First-principles data

r2SCAN+rVV10 predicts that the cubic Sr3SnO (100)/cubic hafnium nitride (100) interface has a work of separation per unit area of 1.30 J m-2, a minimum interfacial distance of 2.77 Å and a ΔΦ (Sr3SnO relative to HfN) of 1.29 eV.
r2SCAN+rVV10 gives the β-ZrMo2O8 (001)/cubic germanium (110) interface a work of separation per unit area of 0.857 J m-2, a minimum interfacial distance of 1.81 Å and an interface dipole potential of 0.611 eV.
r2SCAN+rVV10 predicts that the L12 trinickel silicide (110)/cubic zinc gallate (110) interface (remark: this method failed a lab check: work of separation) has a work of separation per unit area of 1.93 J m-2.
r2SCAN+rVV10 gives the tetragonal Cu2HgSiTe4 (001)/cubic xenon (100) interface a work of separation per unit area of 0.190 J m-2, a minimum interfacial distance of 3.84 Å and an interface dipole potential of 0.235 eV.
r2SCAN+rVV10 predicts that the hexagonal NdGa2 (10-12)/tetragonal Hf5Te4 (110) interface has a work of separation per unit area of 1.25 J m-2, a minimum interfacial distance of 2.77 Å and a ΔΦ (NdGa2 relative to Hf5Te4) of -0.715 eV.
r2SCAN+rVV10 gives the cubic indium antimonide (100)/tetragonal thorium oxysulfide (001) interface a work of separation per unit area of 0.345 J m-2, a minimum interfacial distance of 2.85 Å and an interface dipole potential of -0.553 eV.
r2SCAN+rVV10 gives P41212 Ti5Si4(001) on Pm-3m SrMg(100) a work of separation per unit area of 2.30 J m-2, a minimum interfacial distance of 2.60 Å and a ΔΦ (Ti5Si4 relative to SrMg) of 0.990 eV.
r2SCAN+rVV10 predicts that Pnma NiSi(111) on I4/mmm ZrH2(101) has a work of separation per unit area of 2.86 J m-2, a minimum interfacial distance of 1.63 Å and a ΔΦ (NiSi relative to ZrH2) of 0.716 eV.
r2SCAN+rVV10 gives the L12 VRh3 (111)/orthorhombic ditungsten carbide (010) interface a work of separation per unit area of 5.39 J m-2, a minimum interfacial distance of 2.05 Å and a ΔΦ (VRh3 relative to W2C) of 0.443 eV.
r2SCAN+rVV10 predicts that the pyrochlore lanthanum stannate (100)/tetragonal Ba4As2O (001) interface has a work of separation per unit area of 1.98 J m-2 and a minimum interfacial distance of 2.40 Å.
r2SCAN+rVV10 gives the tetragonal actinium oxybromide (001)/monoclinic gallium oxide (100) interface a work of separation per unit area of 0.292 J m-2, a minimum interfacial distance of 3.00 Å and an interface dipole potential of -0.331 eV.
r2SCAN+rVV10 predicts that the cubic rubidium fluoride (100)/tetragonal AlGaAs2 (001) [zincblende (100)] interface has a work of separation per unit area of 0.549 J m-2, a minimum interfacial distance of 2.03 Å and an interface dipole potential of -2.78 eV.